Calculated properties

rhombohedral TlCu<sub>7</sub>Al<sub>6</sub>O<sub>14</sub> in R-3 by r2SCAN → V/N 10.6 A^3/atom
trigonal TiRh<sub>3</sub>Al<sub>2</sub> in P-3m1 by r2SCAN → E<sub>form</sub> -1.08 eV per atom
La2S3 in Pnma by r2SCAN+rVV10 → E<sub>form</sub> -2.54 eV per atom; vs experiment: formation enthalpy = -2.4545 eV/atom (rhomb, 298 K)
tetragonal ZnAl<sub>2</sub>SiP<sub>4</sub> in I-42m by r2SCAN → electronic part of the relative permittivity at the r²SCAN level 8.32
LiCuCdGeS4 in Pc by HSE06 → calculated smallest direct gap 2.34 eV, calculated band-gap energy (incl. SOC) 2.34 eV
Pd2Ag4Sn in Cmmm by r2SCAN+rVV10 → bulk modulus B<sub>0</sub> 128 GPa
cubic Bi<sub>3</sub>Ni<sub>3</sub>O<sub>11</sub> in Pn-3 by r2SCAN → crystallographic density D<sub>x</sub> 8.95 g/cm^3, E<sub>compound</sub> − E<sub>competing</sub> phases -3 meV atom⁻¹, crystal binding energy relative to isolated atoms 4.12 eV per atom
monoclinic Sr<sub>23</sub>SiO<sub>24</sub> in Pm, neutral strontium vacancy, Sr-rich by r2SCAN → defect formation energy -0.18 eV
trigonal MoBS<sub>3</sub> in P-3m1 by r2SCAN+rVV10 → E<sub>form</sub> -0.78 eV per atom
trigonal Sc<sub>3</sub>TlB<sub>5</sub> in P-3m1 by r2SCAN → net magnetic moment μ 0.05 Bohr magnetons per atom
rocksaline MgWN<sub>2</sub>, interstitial hydrogen by r2SCAN, against HSE06's band edges → donor ionisation energy (E<sub>C</sub> − E<sub>D</sub>) 0.51 eV, ionization energy of the deepest defect level, measured from the nearer band edge 0.51 eV, ΔE<sub>form</sub>(H_i, q = +1) at the VBM 2.75 eV
rhombohedral MnZr(BO<sub>3</sub>)<sub>2</sub> in R-3, (2-1-16) surface plane by r2SCAN+U → surface energy σ 0.97 J/m²
hexagonal Zr<sub>3</sub>Tl<sub>2</sub>B<sub>4</sub> in P-6m2 by r2SCAN+rVV10 → V/N 14.8 A^3/atom
orthorhombic BaLu<sub>2</sub>Se<sub>4</sub> in Pnma by HSE06 → calculated smallest direct gap 2.14 eV, calculated band-gap energy (incl. SOC) 2.02 eV
Cu5InSi2Se8 in P1, start: HSE06, carriers: electrons by G0W0@HSE06, with spin-orbit coupling where it matters, at 300 K → G0W0 electron density-of-states effective mass 0.15 m_e
tetragonal Y<sub>16</sub>ZnSi<sub>11</sub> in P-4 by r2SCAN → E<sub>form</sub> -0.77 eV per atom